First-principles data

| crystal | symmetry | method | result |
|---|---|---|---|
| Zn2PtY | Cmcm | r²SCAN | minimum platinum–zinc bond distance d_min 2.64 Å; minimum yttrium–platinum bond distance d_min 2.83 Å |
| Sr2PdZn2P3 | P63/mmc | r²SCAN | minimum palladium–phosphorus bond distance d_min 2.37 Å; minimum zinc–phosphorus bond distance d_min 2.46 Å; minimum strontium–phosphorus bond distance d_min 3.08 Å |
| Li3BiO(OH)4·2H2O | P-1 | r2SCAN+rVV10 | minimum oxygen–hydrogen bond distance d_min 0.96 Å; minimum lithium–oxygen bond distance d_min 1.89 Å; minimum bismuth–oxygen bond distance d_min 2.10 Å |
| Pd9Ca3B2As | P-3m1 | r²SCAN | minimum palladium–boron bond distance d_min 2.06 Å; minimum palladium–arsenic bond distance d_min 2.52 Å; minimum calcium–palladium bond distance d_min 2.92 Å |
| K2PO4 | P21/c | r²SCAN | nearest-neighbour O–O distance 1.49 Å; minimum phosphorus–oxygen bond distance d_min 1.51 Å; minimum potassium–oxygen bond distance d_min 2.66 Å |
| AlMoRu2 | P4/mmm | r²SCAN | minimum ruthenium–aluminum bond distance d_min 2.59 Å; minimum ruthenium–molybdenum bond distance d_min 2.67 Å |
| Sr3InGa3 | C2/m | r²SCAN | nearest-neighbour Ga–Ga distance 2.58 Å; minimum indium–gallium bond distance d_min 2.86 Å; minimum strontium–gallium bond distance d_min 3.31 Å |
| InRh4Ca2Ge3 | P-4m2 | r²SCAN | minimum rhodium–germanium bond distance d_min 2.42 Å; minimum rhodium–indium bond distance d_min 2.60 Å; minimum calcium–rhodium bond distance d_min 3.20 Å |
| AlMnSr2Te5 | Cmc21 | r2SCAN+rVV10 | minimum aluminum–tellurium bond distance d_min 2.57 Å; minimum manganese–tellurium bond distance d_min 2.76 Å; minimum strontium–tellurium bond distance d_min 3.23 Å |
| Zn4ZrSc | Immm | r²SCAN | nearest-neighbour Zn–Zn distance 2.48 Å; minimum scandium–zinc bond distance d_min 2.92 Å; minimum zirconium–zinc bond distance d_min 2.92 Å |
| TiP4O12 | Pbcn | r²SCAN | minimum phosphorus–oxygen bond distance d_min 1.45 Å; minimum titanium–oxygen bond distance d_min 1.87 Å |
| TlNa5O4 | Pbca | r²SCAN | minimum thallium–oxygen bond distance d_min 2.15 Å; minimum sodium–oxygen bond distance d_min 2.28 Å |
| GdSb2 | Cmce | r2SCAN+rVV10 | nearest-neighbour Sb–Sb distance 2.83 Å; minimum gadolinium–antimony bond distance d_min 3.10 Å |
| C12H2F8N2 | P21/c | r2SCAN+rVV10 | minimum carbon–hydrogen bond distance d_min 1.08 Å; nearest-neighbour N–N distance 1.27 Å; minimum carbon–fluorine bond distance d_min 1.33 Å; minimum carbon–nitrogen bond distance d_min 1.39 Å |
| GaAuCu | I4mm | r²SCAN | minimum gold–gallium bond distance d_min 2.64 Å; minimum copper–gallium bond distance d_min 2.69 Å |
| ZnCuCsS2 | Cmme | r2SCAN+rVV10 | minimum copper–sulfur bond distance d_min 2.15 Å; minimum zinc–sulfur bond distance d_min 2.37 Å; minimum cesium–sulfur bond distance d_min 3.52 Å |
| GaRu6Zr5 | Immm | r²SCAN | minimum zirconium–ruthenium bond distance d_min 2.70 Å; minimum ruthenium–gallium bond distance d_min 2.79 Å |
| Al7RhLa2 | P-4m2 | r²SCAN | nearest-neighbour Al–Al distance 2.54 Å; minimum rhodium–aluminum bond distance d_min 2.54 Å; minimum lanthanum–aluminum bond distance d_min 3.26 Å |
| RhZnF5 | C2/c | r²SCAN | minimum zinc–fluorine bond distance d_min 1.91 Å; minimum rhodium–fluorine bond distance d_min 1.97 Å |
| EuSi2 | P6/mmm | r²SCAN | nearest-neighbour Si–Si distance 2.34 Å; minimum europium–silicon bond distance d_min 3.17 Å |
| Ga2PtCa5 | I4/mcm | r²SCAN | nearest-neighbour Ga–Ga distance 2.45 Å; minimum calcium–gallium bond distance d_min 3.02 Å; minimum calcium–platinum bond distance d_min 3.16 Å |
| YAgAu4 | F-43m | r²SCAN | nearest-neighbour Au–Au distance 2.74 Å; minimum silver–gold bond distance d_min 3.22 Å; minimum yttrium–gold bond distance d_min 3.22 Å |
| Pt9Co2Mn | P4/mmm | r²SCAN | minimum cobalt–platinum bond distance d_min 2.73 Å; nearest-neighbour Pt–Pt distance 2.73 Å; minimum manganese–platinum bond distance d_min 2.74 Å |
| MoDyO4Cl | C2/m | r²SCAN | minimum molybdenum–oxygen bond distance d_min 1.74 Å; minimum dysprosium–oxygen bond distance d_min 2.28 Å; minimum dysprosium–chlorine bond distance d_min 2.70 Å |
| AgSrPoF | P4/nmm | r²SCAN | minimum strontium–fluorine bond distance d_min 2.54 Å; minimum silver–polonium bond distance d_min 2.98 Å |
| Ca6P2NBr3 | C2/m | r2SCAN+rVV10 | minimum calcium–nitrogen bond distance d_min 2.50 Å; minimum calcium–phosphorus bond distance d_min 2.79 Å; minimum calcium–bromine bond distance d_min 3.07 Å |
| Hf2Se3 | C2/m | r²SCAN | minimum hafnium–selenium bond distance d_min 2.63 Å |
| AuNdAs2 | Pnma | r²SCAN | nearest-neighbour As–As distance 2.58 Å; minimum gold–arsenic bond distance d_min 2.69 Å; minimum neodymium–arsenic bond distance d_min 3.01 Å |
| TiRb2I4F2 | C2/m | r2SCAN+rVV10 | minimum titanium–fluorine bond distance d_min 1.82 Å; minimum titanium–iodine bond distance d_min 2.79 Å; minimum rubidium–fluorine bond distance d_min 2.93 Å |
| SnGaLa6 | P4/mmm | r²SCAN | minimum lanthanum–gallium bond distance d_min 3.49 Å; nearest-neighbour La–La distance 3.49 Å; minimum lanthanum–tin bond distance d_min 3.54 Å |
| NaScCr2O8·2H2O | C2/c | r²SCAN | minimum oxygen–hydrogen bond distance d_min 0.98 Å; minimum chromium–oxygen bond distance d_min 1.60 Å; minimum scandium–oxygen bond distance d_min 2.08 Å; minimum sodium–oxygen bond distance d_min 2.48 Å |
| Pd2NiY3 | P4/mmm | r²SCAN | minimum yttrium–nickel bond distance d_min 2.95 Å; minimum yttrium–palladium bond distance d_min 3.01 Å |